Calculated properties

Within rev-vdW-DF2, Ti(CH3NCH2)(N(CH3)2) adsorbed on Si-terminated C54-TiSi2(111) is found to have a net Bader charge on the adsorbate of -0.63 e, a work function change on adsorption (one adsorbate per 1.36 nm²) of -1.02 eV and a highest harmonic wavenumber of the adsorbate of 3007 cm-1.
Reacted butanal (inserted into a surface Si-Si bond) on (2×1)-reconstructed Si(100) surface with one Si–OH and one Si–H per dimer, all Si–OH on the same side of the row (adsorbate coverage of 0.85 per nm²) was studied in r2SCAN on r2SCAN+rVV10 geometries (remark: other products may be lower), where its shift of the vacuum level by the adsorbate (relative to the adsorbate-free surface) equals -0.19 eV.
The etch step (*N)3SiF + COF2(g) → (*N)2SiF2 + *N(COF) (COF2 breaking the Si-N back bond) on a-Si$_{3}$N$_{4}$ slab carrying 4.3 F and 4.3 NH per nm² of surface (Si site with initial bond lengths Si-F 1.58 Å and Si-N 1.73, 1.77, 1.80 Å, breaking the 1.77 Å bond, 1.16 nm² cell) was studied in r2SCAN+rVV10 (remark: its edge-sharing tetrahedra may be unusually reactive; one patch of a glass that a learned potential made; one site of one small amorphous model; the surface is metastable, as it has a lower form), where its zero-point correction to the reaction energy (from the separated reactants to the product) equals 0.06 eV.
The reaction HfCp(NMe2)3 → Hf(C5H5)(NMe2)2* + NMe2* (HfCp(NMe2)3 = (cyclopentadienyl)tris(dimethylamido)hafnium) at a full inhibitor layer of pyridine (bound by pyridine → pyridine*; 2.5 per nm²) on bare Ru(0001) (1.57 nm² cell) was studied in optB88-vdW//r2SCAN+rVV10 (remark: not checked against measurements; the inhibitors move aside, over an unknown barrier), where its transition-state energy (relative to the separated reactants) equals 0.55 eV, its activation barrier (from the adsorbed state) equals 1.63 eV, its shift of the transition-state energy by the inhibitor (inhibited less uninhibited surface, each at its best site) equals 2.26 eV and its reaction energy (from the separated reactants to the adsorbed products) equals -0.29 eV.